Calculated properties

r2SCAN+D3(BJ)-ATM predicts that a neutral missing ruthenium atom (v_Ru) in rhombohedral TiRuO3 (R-3) (40-atom supercell, referenced to the pure elements) has a formation energy of -1.22 eV.

PET-OMat-S (machine-learned potential) predicts that a neutral Ga-on-Sb antisite (site 4 of 7) in In3Ga2Al2Sb7 (Cm) (42-atom cell, from the pure elements) has a formation energy of 1.51 eV.

r2SCAN+D3(BJ) gives a neutral antimony interstitial (Sb_i) in rhombohedral GaAlAsSb (R3m) (32-atom supercell, referenced to the pure elements) (remark: doubtful) a formation energy of 3.55 eV.

DFT-LDA predicts that a neutral missing platinum atom (v_Pt) in monoclinic PtSeTe (P2_1/m) (24-atom supercell, referenced to the pure elements) (remark: doubtful: it includes the strain energy of another functional's geometry) has a formation energy of 1.70 eV.

r2SCAN+SOC gives a neutral La vacancy (next to 3 As and 3 Sb) in La6Sb3As2Te (C2/m) (36-atom cell, from the pure elements) (remark: doubtful: it includes the strain energy of another functional's geometry) a formation energy of 5.01 eV.

r²SCAN gives a neutral missing nickel atom (v_Ni) in tetragonal Zr2Pt3NiSi4 (P-4m2) (40-atom supercell, referenced to the pure elements) a formation energy of 1.53 eV.

SevenNet-l3i5 (machine-learned potential) predicts that a neutral O interstitial in K2ZnF4 (I4/mmm) (35-atom cell, from the pure elements) has a formation energy of 2.52 eV.

r2SCAN+D3(BJ) predicts that a neutral missing niobium atom (v_Nb) (site 4 of 4) in rhombohedral Nb4MoS10 (R3m) (45-atom supercell, referenced to the pure elements) has a formation energy of 5.71 eV.

DFT-LDA gives a neutral missing indium atom (v_In) (10-fold site) in trigonal Zr2In9 (P-3) (in the indium-rich limit, using a cell of 33 atoms) (remark: doubtful: it includes the strain energy of another functional's geometry) a formation energy of 0.68 eV.

GGA-PBEsol predicts that a neutral Ti interstitial in TiWP2 (P-3m1) (36-atom cell, from the pure elements) has a formation energy of 3.77 eV.

DFT-LDA gives neutral aluminum on the copper site (Al_Cu) (next to 4 Al, 1 Cu and 3 Ni) in rhombohedral Ni3Cu3Al2 (R3m) (32-atom supercell, referenced to the pure elements) (remark: doubtful: it includes the strain energy of another functional's geometry) a formation energy of -0.45 eV.

vdW-DF-cx predicts that a neutral Pd vacancy (4-fold site) in Pd6Ge2S (P31m) (27-atom cell, from the pure elements) (remark: doubtful: it includes the strain energy of another functional's geometry) has a formation energy of 0.96 eV.

r²SCAN predicts that a neutral oxygen interstitial (O_i) in orthorhombic InTaO4 (Pnc2) (24-atom supercell, referenced to the pure elements) has a formation energy of 2.00 eV.

GAM gives neutral sulfur on the tin site (S_Sn) in rhombohedral Sn3PtS8 (R-3m) (24-atom supercell, referenced to the pure elements) (remark: doubtful: it includes the strain energy of another functional's geometry) a formation energy of 3.52 eV.

MACE-MPA-0 (machine-learned potential) predicts that a neutral missing oxygen atom (v_O) (site 1 of 2) in rhombohedral Mg2PtGaO6 (R3) (40-atom supercell, referenced to the pure elements) has a formation energy of 2.07 eV.

r²SCAN predicts that a neutral H interstitial in MnAlB (C2/m) (36-atom cell, from the pure elements) has a formation energy of 0.57 eV.

HSE06+D3(BJ) predicts that a neutral missing sulfur atom (Va_S) (site 3 of 4) in orthorhombic VMo2TaS8 (Imm2) (24-atom supercell, referenced to the pure elements) (remark: doubtful: it includes the strain energy of another functional's geometry) has a formation energy of 4.05 eV.

DFT-LDA predicts that a neutral N interstitial in Sc2SnN (P63/mmc) (32-atom cell, from the pure elements) (remark: doubtful: it includes the strain energy of another functional's geometry) has a formation energy of -0.46 eV.

r2SCAN+D3(BJ) predicts that neutral sulfur on the tin site (S_Sn) (site 3 of 3) in trigonal HfSn3S6Se2 (P3m1) (36-atom supercell, referenced to the pure elements) has a formation energy of 3.45 eV.

GGA-PBEsol gives neutral zinc on the hafnium site (Zn_Hf) (site 1 of 2) in hexagonal Hf4ZnInC2 (P-6m2) (32-atom supercell, referenced to the pure elements) a formation energy of 3.34 eV.

r2SCAN+SOC gives a neutral missing gallium atom (v_Ga) in tetragonal Ti2Ru3Ga (P4/mmm) (24-atom supercell, referenced to the pure elements) a formation energy of 3.64 eV.

PET-OMAD-S (machine-learned potential) gives a neutral V vacancy in V2TaNb2C5 (C2/m) (30-atom cell, from the pure elements) a formation energy of 4.45 eV.

WC gives neutral selenium on the sulfur site (Se_S) (site 3 of 3) in triclinic GaAsS3Se (P1) (36-atom supercell, referenced to the pure elements) (remark: doubtful: it includes the strain energy of another functional's geometry) a formation energy of 0.16 eV.

MACE-MPA-0 (machine-learned potential) predicts that a neutral missing niobium atom (v_Nb) (14-fold site) in tetragonal Nb3Ni2 (I4/mmm) (in the niobium-rich limit, using a cell of 25 atoms) has a formation energy of 2.64 eV.